formula	symmetry	method	remark	result	lab value
zinc-blende SiGe	F-43m	GW (G0W0@PBEsol)	-	calculated band-gap energy 1.02 eV	Si0.5Ge0.5 (alloy, amorphous): optical gap = 1.45 eV (film, hydrogenated a-Si,Ge:H, about 50 at.% Ge, glow discharge, Tauc plot)
Lu₃InS₄	Pm-3m	LDA	doubtful: it includes the strain energy of another functional's geometry	E_f -1.62 eV/atom	-